## Ac2As3H3O9 (Pnma)
r2SCAN results
atomic volume: 14 Å3/atom

## CuSTi3 (Cmcm)
r2SCAN results
remark: the magnetic order is undecided
highest magnetic moment on any atom: 0.31 Bohr magnetons
μ_0M_s: 0.00 T
Fermi-level spin polarization magnitude: 0.00 %
magnetic energy difference ΔE = E_other − EFM (lowest-energy other order): 0.0 meV per magnetic atom

## AlMn2Pt5 (P4/mmm)
r2SCAN results
density: 15.66 g cm⁻³
energy relative to competing phases: 36 meV/atom
cohesive energy of the solid: 5.53 eV per atom
D(EF): 0.45 per eV per atom

## CaO3Sr2 (Fddd)
r2SCAN results
heat of formation: -3.0 eV per atom

## Hf5Te (C2/m), no spin
r2SCAN results
theoretical band gap: 0.0 eV

## Dy3HfN4 (Cmmm)
r2SCAN results
heat of formation: -2.0 eV per atom

## Tl2Cu2SnTe4 (Fmm2)
r²SCAN+rVV10 results
atomic volume: 28 Å3/atom

## O6Sr2TeZn (110) surface (C2/m)
HSE06, as a correction to r²SCAN results
E_vac − EC (HSE06): 2.60 eV
ionization energy of the lowest-energy surface (HSE06): 6.20 eV

## NiO3Te (001) surface (Pnma)
r²SCAN+U results
electron affinity at the semilocal level: 2.86 eV
semilocal ionisation potential IP = E_vac − EV: 5.75 eV

## AlMnY (031) surface (Imma)
r2SCAN results
vacuum work function: 3.5 eV

## InSbSe2 (R-3m)
r²SCAN+rVV10 results
atomic volume: 27 Å3/atom

## MgGa2SnN4 (I-42m)
r²SCANh results
atomic volume: 12 Å3/atom

## CoMoP2 (10-14) surface (P6_3/mmc), spin-paired calculation
r2SCAN results
vacuum work function: 5.0 eV

## margarosanite (Ca2O9PbSi3), (001)-oriented surface
r2SCAN results
electron affinity at the semilocal level: 1.72 eV
semilocal ionisation potential IP = E_vac − EV: 6.66 eV

## Hf5Se4 (I4/m)
r2SCAN results
shear modulus: 51 GPa
elastic modulus: 130 GPa

## AuBi3Se2 (Cmmm)
r²SCAN+rVV10 results
heat of formation: -0.2 eV per atom